{"compound": "Pd4Pt4In", "space_group": "I4/mmm", "method": "DFT-r2SCAN", "optical dielectric constant (real part, 633 nm)": -15, "imaginary part of the dielectric function at 633 nm": 18}
{"compound": "PdAgAu", "space_group": "C2", "method": "DFT-r2SCAN", "Pd 4d orbital occupancy per atom": 9.5, "centre of gravity of the occupied Pd 4d states with respect to the Fermi energy [eV]": -2.15, "Ag 4d orbital occupancy per atom": 9.9, "centre of gravity of the occupied Ag 4d states with respect to the Fermi energy [eV]": -4.50, "Au 5d orbital occupancy per atom": 9.8, "centre of gravity of the occupied Au 5d states with respect to the Fermi energy [eV]": -4.18}
{"compound": "Cs2Zn(CO3)2", "space_group": "R-3m", "method": "r²SCAN+rVV10", "electron mass m* in the basal (ab) plane [mₑ]": 0.50, "m_e* along c [mₑ]": 3.5}
{"compound": "Au9InSn2", "space_group": "P-1", "method": "DFT-r2SCAN", "Sn 5s orbital occupancy per atom": 1.6, "centre of gravity of the occupied Sn 5s states with respect to the Fermi energy [eV]": -7.29, "Sn 5p orbital occupancy per atom": 2.7, "centre of gravity of the occupied Sn 5p states with respect to the Fermi energy [eV]": -3.79}
{"compound": "Zr5HgIn4", "space_group": "P4/mmm", "method": "DFT-r2SCAN", "interband ε_2 at 3 eV": 16, "interband ε_2 at 5 eV": 12}
{"compound": "Cs3BaSr2Cl9", "space_group": "P-3m1", "method": "DFT-HSE06", "calculated energy band gap [eV]": 6.2}
{"compound": "YFeGe3", "space_group": "I4mm", "method": "DFT-r2SCAN", "average Y Bader charge [e]": 1.72, "average Fe Bader charge [e]": -0.35, "average Ge Bader charge [e]": -0.46}
{"compound": "C9H14N4O", "space_group": "P-1", "method": "r²SCAN+rVV10", "H–N nearest-neighbor distance [Å]": 1.02, "C–H nearest-neighbor distance [Å]": 1.09, "C–N nearest-neighbor distance [Å]": 1.30, "C–O nearest-neighbor distance [Å]": 1.34}
{"compound": "CaYCu4", "space_group": "Immm", "method": "DFT-r2SCAN", "lightness in the CIE L*a*b* color space": 81, "CIELAB red-green coordinate a*": 9, "color parameter b*": 8, "C*_ab": 12}
{"compound": "WPd12Zn3", "space_group": "P4/mmm", "method": "DFT-r2SCAN", "unscreened free-electron (Drude) plasma energy [eV]": 3.40, "minimum unscreened plasma energy over polarizations [eV]": 2.17, "plasmonic figure of merit −ε′/ε″ at 633 nm": 0.54, "total solar absorptance of an opaque surface [%]": 34, "luminous transmittance T_lum for a 10 nm thin film [%]": 21, "bandwidth of hyperbolic dispersion [eV]": 0.00}
{"compound": "YCoRh2C", "space_group": "P4/mmm", "method": "DFT-r2SCAN", "worst-axis ρ_0λ [×10⁻¹⁶ Ω m²]": 46.5}
{"compound": "NpSb2O6", "space_group": "C2/m", "method": "r²SCAN+rVV10", "distance to the convex hull [meV/atom]": 123, "cohesive energy E_c [eV/atom]": 5.23, "crystallographic density D_x [g/cc]": 7.24, "formation energy with SOC [eV/atom]": -2.166}
{"compound": "Zr6ON5", "space_group": "C2/m", "method": "DFT-r2SCAN", "Zr 4d PDOS at E_F (states/eV/Zr atom)": 0.60, "O 2p PDOS at E_F (states/eV/O atom)": 0.094, "N 2p PDOS at E_F (states/eV/N atom)": 0.12}
{"compound": "AgSnSi2Te6", "space_group": "C2/c", "method": "r²SCAN+rVV10", "Te 5s orbital occupancy per atom": 1.8, "centre of gravity of the occupied Te 5s states with respect to the Fermi energy [eV]": -11.18, "Te 5p orbital occupancy per atom": 4.3, "centre of gravity of the occupied Te 5p states with respect to the Fermi energy [eV]": -2.69}
{"compound": "Zn13Ga3", "space_group": "Amm2", "method": "DFT-r2SCAN", "formation enthalpy [eV/atom]": 0.0}
{"compound": "NaCaGeO3(OH)", "space_group": "P21", "method": "DFT-r2SCAN", "O–H nearest-neighbor distance [Å]": 1.03, "Ge–O nearest-neighbor distance [Å]": 1.74, "Na–O nearest-neighbor distance [Å]": 2.27, "Ca–O nearest-neighbor distance [Å]": 2.31}